compound & symmetry & system & functional & remark & result \\
\hline
La$_{2}$AsTe & R-3m & (11-20) biaxial strain, ε = -1% & DFT (LDA) & - & DOS near E$_{F}$ (about ±0.2 eV) 0.383 states/eV per atom; Fermi velocity averaged over the Fermi surface 6.365 10⁵ m/s; total energy per atom referenced to zero strain 2.472 meV per atom; average in-plane stress (σ$_{xx}$ + σ$_{yy}$)/2 (tensile > 0) -1.347 GPa \\
Cr$_{2}$SrC$_{2}$ & I4/mmm & - & PET-OMat-S (machine-learned potential) & without LO-TO splitting & ω$_{max}$(Γ) 588 cm⁻¹ \\
PbCO$_{2}$Cl & C2/m & (010) biaxial strain, ε = -2% & MACE-MPA-0 (machine-learned potential) & - & total energy per atom referenced to zero strain 1.762 meV per atom; average in-plane stress (σ$_{xx}$ + σ$_{yy}$)/2 (tensile > 0) -0.919 GPa \\
HfPdAgAl & F-43m & at 5 GPa & DFT (r2SCAN) & - & lowest Γ-point phonon frequency excluding acoustic modes (imaginary reported as negative) 109.5 cm⁻¹ \\